1. H8N2IBr in P4mm: HSE06+D3 mean atomic volume 12.7 Å³ per atom